| compound | method | remark | ΔE(BS singlet − triplet) [kJ/mol] |
|---|---|---|---|
| gaseous CH2 | ωB97M(2)//PBE0-D3(BJ) | - | 41.3 |
| gaseous TaH3 | ωB97M(2)//PBE0-D3(BJ) | spin-orbit coupling is treated only roughly | 25.8 |